Co_5 cluster adsorbed on Ag(111), lowest form found, unreacted with the surface by r2SCAN+rVV10 (remark: this method missed its lab check; the reference is hcp Co, though this method puts fcc lower) -> energy per atom relative to the bulk metal 1.60 eV
Co_4 cluster adsorbed on Ru(0001), lowest form found, unreacted with the surface by r2SCAN+rVV10 (remark: this method missed its lab check; the program warned about an electronic state; the reference is hcp Co, though this method puts fcc lower) -> energy per atom relative to the bulk metal 0.55 eV
a 3-atom Ru cluster on bare cubic TaN(100), distorted, lowest form found, unreacted with the surface by r2SCAN+rVV10 (remark: this method missed its lab check; the slab's magnetism may be an artefact; a soft, vacancy-free slab, unlike the real crystal) -> energy per atom relative to the bulk metal 1.76 eV, cohesive energy per atom of the adsorbed cluster, including its bonding to the surface, vs. free atoms (positive = bound) 4.91 eV
5-atom cobalt nucleus on the graphene surface, lowest form found, unreacted with the surface by r2SCAN+rVV10 (remark: this method missed its lab check; the reference is hcp Co, though this method puts fcc lower) -> energy per atom relative to the bulk metal 2.47 eV
Cu_6 on bare Ge(100)-p(2×2) featuring buckled surface dimers, no passivation, lowest form found, unreacted with the surface by r2SCAN+rVV10 (remark: this method missed its lab check) -> energy per atom relative to the bulk metal 0.71 eV, cohesive energy per atom of the adsorbed cluster, including its bonding to the surface, vs. free atoms (positive = bound) 3.42 eV, reaction energy for dissociation into adsorbed fragments of 4 and 2 atoms 0.13 eV, reaction energy for dissociation into adsorbed fragments of 3 and 3 atoms 0.54 eV
a 5-atom Cu cluster on α-cristobalite SiO2(101) with 2.4 OSiMe3 and 2.4 OH per nm², lowest form found, unreacted with the surface by DFT (PBEsol) (remark: the same calculation in r2SCAN+rVV10 missed its lab check; may include a change of the surface itself; an atom lies within the surface) -> energy per atom relative to the bulk metal 1.82 eV, cohesive energy per atom of the adsorbed cluster, including its bonding to the surface, vs. free atoms (positive = bound) 2.26 eV, reaction energy for dissociation into adsorbed fragments of 3 and 2 atoms 1.65 eV
3-atom Mo cluster on Si(100)-(2×1):H with one H on each dimer atom, lowest form found, including any reaction with the surface by r2SCAN+rVV10 (remark: this method missed its lab check; it reacts with the surface, and a lower structure may well be missing) -> energy per atom relative to the bulk metal 2.23 eV, cohesive energy per atom of the adsorbed cluster, including its bonding to the surface, vs. free atoms (positive = bound) 3.76 eV
Al_3 cluster on the clean m-HfO2(-111) surface, lowest form found, unreacted with the surface by r2SCAN+rVV10 (remark: this method missed its lab check) -> energy per atom relative to the bulk metal 1.00 eV, cohesive energy per atom of the adsorbed cluster, including its bonding to the surface, vs. free atoms (positive = bound) 2.74 eV
Pd_3 cluster adsorbed on Cu(100), lowest form found, unreacted with the surface by r2SCAN+rVV10 (remark: this method missed its lab check; this method wrongly makes the bulk metal magnetic) -> energy per atom relative to the bulk metal 0.26 eV
Ru4 cluster on freestanding monolayer MoS2 with one in 16 top S atoms missing, lowest form found, unreacted with the surface by r2SCAN+rVV10 (remark: this method missed its lab check; rests on an intact structure that is metastable against reacting with the surface) -> energy per atom relative to the bulk metal 2.29 eV, cohesive energy per atom of the adsorbed cluster, including its bonding to the surface, vs. free atoms (positive = bound) 4.38 eV
4-atom Rh cluster on the β-Si3N4(10-10) surface terminated by 4.5 NH2 and 4.5 NH per nm², lowest form found, unreacted with the surface by DFT (PBEsol) (remark: the same calculation in r2SCAN+rVV10 missed its lab check; may include a change of the surface itself; an atom lies within the surface) -> energy per atom relative to the bulk metal 2.47 eV, cohesive energy per atom of the adsorbed cluster, including its bonding to the surface, vs. free atoms (positive = bound) 4.20 eV, reaction energy for dissociation into adsorbed fragments of 2 and 2 atoms 3.45 eV
W_3 on clean Ti-terminated TiN(111), lowest form found, unreacted with the surface by RPBE (remark: the same calculation in r2SCAN+rVV10 missed its lab check; the slab's magnetism may be an artefact) -> energy per atom relative to the bulk metal 1.54 eV, cohesive energy per atom of the adsorbed cluster, including its bonding to the surface, vs. free atoms (positive = bound) 6.12 eV
a 3-atom Au cluster on monolayer 1T-HfS2, lowest form found, unreacted with the surface by r2SCAN+rVV10 (remark: this method missed its lab check) -> energy per atom relative to the bulk metal 1.58 eV, cohesive energy per atom of the adsorbed cluster, including its bonding to the surface, vs. free atoms (positive = bound) 2.24 eV
a 6-atom Pd cluster on Ta(110), lowest form found, unreacted with the surface by r2SCAN+rVV10 (remark: this method missed its lab check; this method wrongly makes the bulk metal magnetic) -> energy per atom relative to the bulk metal -1.02 eV
NiAl(110)-supported Co_2 cluster (bare support), lowest form found, unreacted with the surface by r2SCAN+rVV10 (remark: this method missed its lab check; the reference is hcp Co, though this method puts fcc lower) -> energy per atom relative to the bulk metal 1.22 eV
5-atom Pd cluster on a single sheet of h-BN, lowest form found, unreacted with the surface by r2SCAN+rVV10 (remark: this method missed its lab check; a much lower form may have been missed; this method wrongly makes the bulk metal magnetic) -> energy per atom relative to the bulk metal 2.02 eV
a 2-atom Pd cluster on Mo(110), lowest form found, unreacted with the surface by r2SCAN+rVV10 (remark: this method missed its lab check; this method wrongly makes the bulk metal magnetic) -> energy per atom relative to the bulk metal -0.43 eV
Mo_6 cluster on monolayer MoTe2, lowest form found, unreacted with the surface by DFT (PBEsol) (remark: the same calculation in r2SCAN+rVV10 missed its lab check; rests on an intact structure that is metastable against reacting with the surface) -> energy per atom relative to the bulk metal 2.64 eV, cohesive energy per atom of the adsorbed cluster, including its bonding to the surface, vs. free atoms (positive = bound) 4.48 eV, reaction energy for dissociation into adsorbed fragments of 4 and 2 atoms 4.94 eV, reaction energy for dissociation into adsorbed fragments of 3 and 3 atoms 5.57 eV
Ru cluster of 2 atoms on the hydroxylated α-Al2O3(0001) surface, with 15.3 bridging OH per nm², lowest form found, unreacted with the surface by DFT (PBEsol) (remark: the same calculation in r2SCAN+rVV10 missed its lab check) -> energy per atom relative to the bulk metal 4.77 eV, cohesive energy per atom of the adsorbed cluster, including its bonding to the surface, vs. free atoms (positive = bound) 2.99 eV
supported W_2 cluster on bare α-MoO3(010), lowest form found, unreacted with the surface by r2SCAN+rVV10 (remark: this method missed its lab check; a much lower form may have been missed) -> energy per atom relative to the bulk metal 1.49 eV, cohesive energy per atom of the adsorbed cluster, including its bonding to the surface, vs. free atoms (positive = bound) 6.86 eV
Cu_3/W2N(001), tetragonal β-Mo2N prototype, unterminated, lowest form found, unreacted with the surface by r2SCAN+rVV10 (remark: this method missed its lab check; the slab's magnetism may be an artefact; the surface is metastable, as it has a lower form) -> energy per atom relative to the bulk metal 0.25 eV, cohesive energy per atom of the adsorbed cluster, including its bonding to the surface, vs. free atoms (positive = bound) 3.89 eV
3-atom Pd nanocluster on adsorbate-free beta-Mo2N(001), lowest form found, unreacted with the surface by RPBE (remark: the same calculation in r2SCAN+rVV10 missed its lab check; this method wrongly makes the bulk metal magnetic) -> energy per atom relative to the bulk metal 0.01 eV
InP(110)-supported Cu_5 cluster (bare support), lowest form found, unreacted with the surface by rev-vdW-DF2 (remark: the same calculation in r2SCAN+rVV10 missed its lab check; may include a change of the surface itself; an atom lies within the surface; rests on an intact structure that is metastable against reacting with the surface) -> energy per atom relative to the bulk metal 0.75 eV, cohesive energy per atom of the adsorbed cluster, including its bonding to the surface, vs. free atoms (positive = bound) 2.84 eV, reaction energy for dissociation into adsorbed fragments of 3 and 2 atoms 0.26 eV
IrO2(110)-supported Ir_3 cluster (bare support), lowest form found, unreacted with the surface by r2SCAN+rVV10 (remark: this method missed its lab check; the thin slab distorts) -> energy per atom relative to the bulk metal 2.00 eV, cohesive energy per atom of the adsorbed cluster, including its bonding to the surface, vs. free atoms (positive = bound) 5.57 eV